DFT results

Formula & Symmetry & Case & Method & Result & measured \\
\hline
gallium(III) telluride & Cc, #9 & - & G0W0 with spin-orbit coupling & computed bandgap energy 1.4 eV & Ga2Te3 (sphalerite, F-43m): band gap 1.35 eV (298 K) \\
Zr2Zn3Al & R-3m & (0001) surface & RPBE & E$_{ad}$ of N using RPBE -1.78 eV & - \\
FeSiTa$_4$ & P4/mcc, #124 & - & DFT-r2SCAN & ΔH$_f$ -0.3 eV per atom & - \\
Si$_2$TaZr$_2$ & P4/mbm, #127 & (301) facet & DFT-r2SCAN & surface energy γ 2.4 J m⁻² & - \\
Mo2P3 & C2/m & - & DFT-r2SCAN & density ρ 6.09 g/cm³; energy above the convex hull of competing phases 81 meV per atom; cohesive energy per atom 4.82 eV per atom; density of states at the Fermi energy 0.30 per eV per atom & - \\
GaPSZn & R3m, #160 & Si substitutional on P & r2SCAN, against HSE06's band edges & deepest defect energy level (above the VBM or below the CBM, whichever is closer) 0.59 eV; depth of the impurity acceptor level above the top of the valence band 0.59 eV & - \\
GeK$_2$Se$_3$ & P$\bar{1}$, #2 & - & DFT-r2SCAN & mean atomic volume 32 Å³ per atom & - \\
tetrasulfur dinitride & P4$_2$nm, #102 & (100) facet & the study of adsorption in HSE06+D4 (starting from r2SCAN+rVV10's structures) & CO adsorption energy (HSE06+D4) -0.13 eV & - \\
InS$_3$Sb & Pnma, #62 & H interstitial defect & the study of a defect in DD-RSH-CAM (with r2SCAN+rVV10's lattice and size correction) & DD-RSH-CAM formation energy of H_i⁺ at the VBM referenced to H$_2$ gas -0.51 eV & - \\
GaO$_6$Y$_3$ & Cmc2$_1$, #36 & - & DFT-r2SCAN & bulk elastic modulus 150 GPa & - \\
Pd4As3Se5 & R3 & - & DFT-r2SCAN & density ρ 7.40 g/cm³; energy above the convex hull of competing phases 15 meV per atom; cohesive energy per atom 3.49 eV per atom; density of states at the Fermi energy 0.44 per eV per atom & - \\
Ba2HfTiO6 & Fm-3m & - & DFT-r2SCAN & total (electronic + ionic) dielectric constant 86 & BaHf0.5Ti0.5O3 (alloy, amorphous): static permittivity 18 (film, at 100 kHz, as deposited at 400 C, approximate, capacitance-voltage) \\